PBEsol on HSE06 geometries predicts that interstitial Ru in 4H-SiC [P63mc] (4H polytype, charge +1, spin 1/2, about Cs symmetry, nucleus: Si with 4 C at 1.84 to 1.88 Å, 4.01 Å from the atom with the most spin) (remark: the isotropic part lacks core polarization) has a Fermi-contact hyperfine coupling a for silicon-29 of -53.2 MHz and an axial spin-dipolar term b of the ²⁹Si A-tensor (A∥ = a_iso + 2b) of -5.23 MHz.
DD-PBE0 on HSE06 geometries predicts that the (In_Si–Se_Si) defect complex in Si (charge 0, spin 1/2, about C3v symmetry, nucleus: Si with 3 Si at 2.34 Å and 1 Se at 2.48 Å, with the most spin, mean of 3 alike) (remark: probably depends on the cell's size; the isotropic part lacks core polarization) has a Fermi-contact hyperfine coupling a for silicon-29 of -25.6 MHz and an axial spin-dipolar term b of the ²⁹Si A-tensor (A∥ = a_iso + 2b) of -12.2 MHz.
HSE06 gives Al on Si's site next to Ti on Si's site in beta-Si3N4 [P63/m] (charge 0, spin 1/2, about C1 symmetry, nucleus: Si with 4 N at 1.72 to 1.77 Å, 1.77 Å from the atom with the most spin, the lower in isotropic coupling's size of 2 such) (remark: the isotropic part lacks core polarization) a Fermi-contact hyperfine coupling a for silicon-29 of 24.8 MHz and an axial spin-dipolar term b of the ²⁹Si A-tensor (A∥ = a_iso + 2b) of 0.22 MHz.